NaZnBi (space group P4/nmm) by r²SCAN+rVV10, from the optical spectrum -> Drude plasma frequency 1.67 eV
YSiTe3 (space group R-3), temperature: 300 by r²SCAN+rVV10 -> four-phonon scattering fraction for heat-carrying modes at 300 K from the Boltzmann transport equation with r2SCAN 8 %, Λ at κ_cum/κL = 0.5 (r2SCAN phonon BTE, 300 K) 56.9 nm
CsTlC4O4 (space group I-4m2) by DFT-r2SCAN -> theoretical density 3.98 g/cm³, cohesive energy 5.29 eV atom⁻¹
CuZn2GaS4 (space group Pmn21), temperature: 300 by Boltzmann equation in PET-MAD, on a structure that the potential relaxed and DFT didn't -> MLIP-BTE ⟨κ_lat⟩ at 300 K 12.53 W/(m·K), highest principal lattice thermal conductivity at 300 K from the Peierls–Boltzmann equation with a machine-learned force field 12.97 W/(m·K), κL along the lowest-κ direction at 300 K (MLIP, BTE) 12.15 W/(m·K), max-to-min anisotropy ratio of the phonon thermal conductivity at 300 K from BTE calculations with a machine-learned force field 1.07, orientation-averaged phonon thermal conductivity at 300 K excluding phonon-isotope scattering (BTE with MLIP force constants) 12.72 W/(m·K), average fractional linewidth Γ/ω at T = 300 K from the phonon BTE with an ML potential 2.5 %
Ti2MoGa (space group Fm-3m) by PBEsol with the coupling to phonons -> electronic specific heat coefficient γ 8.37 mJ/(mol K²)
Ba2CdWO6 (space group C2/m) by DFT-r2SCAN -> electron effective mass 2.01 mₑ
Li3PH(BH4) (space group Cm) by r²SCAN+rVV10 -> volume per atom 10.3 Å³ per atom
Sm2ThAlC (space group P4_2/mmc) by PBEsol, at 300 K with vibrations -> atomic volume at 300 K with phonon contributions (PBEsol) 24.62 Å³ per atom